First-principles data

## GeSb2S2Te2 (space group R3m), sheet, 1 layer
rev-vdW-DF2 results
remark: doubtful
electron affinity: 3.99 eV

## Ga2 P1 Sb1, film, in (11$\bar{2}$0) orientation,, about 8 Å thick, with bismuth in place of the outermost antimony
DFT (LDA) results
calculated smallest direct gap: 1.032 eV

## Ga1 In3 S2 Se2 (space group P3m1), neutral vacant Se site ($\mathrm{Va_{Se}}$) (site 2 of 2), 32-atom host supercell, chemical potentials taken from the elemental phases
revPBE+D3(BJ) results
remark: doubtful: it includes the strain energy of another functional's geometry
defect formation energy: 2.06 eV

## titanium molybdenum nitride Ti$_3$MoN$_2$ (space group Imm2)
optB88-vdW results
density of states within about 0.2 eV of the Fermi level: 0.721 states/eV per atom